Calculated properties

## Ba₂SrIrO₆ in C2/m
r²SCAN results
maximum local magnetic moment: 1.19 μB
volume magnetization μ0M: 0.00 T
FM stabilisation energy against the most favourable competing order: -39 meV per magnetic atom

## Ba₃SrMg₂Ir₂O₁₂ in Pn3̄m
r²SCAN results
remark: the magnetic order is undecided
maximum local magnetic moment: 1.10 μB
volume magnetization μ0M: 0.00 T

## Co2SiPN4 in I-4
r²SCAN results
remark: the magnetic order is undecided
maximum local magnetic moment: 2.15 μB
volume magnetization μ0M: 0.00 T

## Fe₃B₅ in P2₁/m
r²SCAN results
remark: the magnetic order is undecided
maximum local magnetic moment: 1.97 μB
volume magnetization μ0M: 0.76 T
abs(P(EF)): 21 %
FM stabilisation energy against the most favourable competing order: 0.0 meV per magnetic atom

## LaFeSnO₅ in Pc
r2SCAN+U+rVV10 results
maximum local magnetic moment: 3.97 μB
volume magnetization μ0M: 0.00 T
FM stabilisation energy against the most favourable competing order: -83 meV per magnetic atom

## NbCo₂CdP₃ in P4/nmm
r2SCAN+rVV10 results
remark: the magnetic order is undecided
maximum local magnetic moment: 0.74 μB
volume magnetization μ0M: 0.09 T
abs(P(EF)): 10 %
FM stabilisation energy against the most favourable competing order: 0.0 meV per magnetic atom

## Ni2Rh2O5 in Pba2
r2SCAN+U results
maximum local magnetic moment: 1.67 μB
volume magnetization μ0M: 0.00 T
FM stabilisation energy against the most favourable competing order: -23 meV per magnetic atom

## TiFeBe₄ in P6₃mc
r²SCAN results
maximum local magnetic moment: 0.75 μB
volume magnetization μ0M: 0.00 T
FM stabilisation energy against the most favourable competing order: -3 meV per magnetic atom

## SrBi₂NiSe₅ in P2₁/m
r²SCAN results
remark: the magnetic order is undecided
maximum local magnetic moment: 0.53 μB
volume magnetization μ0M: 0.00 T
abs(P(EF)): 0.00 %
FM stabilisation energy against the most favourable competing order: -2 meV per magnetic atom

## Co₃PdCu₄ in P4/mmm
r²SCAN results
remark: the magnetic order is undecided
maximum local magnetic moment: 1.98 μB
volume magnetization μ0M: 0.69 T
abs(P(EF)): 40 %
FM stabilisation energy against the most favourable competing order: 1 meV per magnetic atom

## Ba₂Nb₂O₅ in P4/mmm
r²SCAN results
maximum local magnetic moment: 0.28 μB
volume magnetization μ0M: 0.00 T
abs(P(EF)): 0.00 %
FM stabilisation energy against the most favourable competing order: -12 meV per magnetic atom

## Cu₃NiO₄ in P1̄
r2SCAN+U results
maximum local magnetic moment: 1.64 μB
volume magnetization μ0M: 0.05 T
FM stabilisation energy against the most favourable competing order: -33 meV per magnetic atom